Calculations on electrons in LiSrB3S6 (space group Cc) with r2SCAN with spin–orbit coupling yield a 300 K Seebeck coefficient when doped to 1e+18 carriers per cubic centimeter of -691 uV/K, a 300 K Seebeck coefficient when doped to 1e+19 carriers per cubic centimeter of -493 uV/K, a 300 K Seebeck coefficient when doped to 1e+20 carriers per cubic centimeter of -294 uV/K and a 300 K Seebeck coefficient when doped to 1e+21 carriers per cubic centimeter of -94 uV/K. Calculations on holes in ScTaS4 (space group P2/m) with HSE06 with spin–orbit coupling yield a 300 K Seebeck coefficient when doped to 1e+18 carriers per cubic centimeter of 547 uV/K, a 300 K Seebeck coefficient when doped to 1e+19 carriers per cubic centimeter of 352 uV/K, a 300 K Seebeck coefficient when doped to 1e+20 carriers per cubic centimeter of 172 uV/K and a 300 K Seebeck coefficient when doped to 1e+21 carriers per cubic centimeter of 44 uV/K.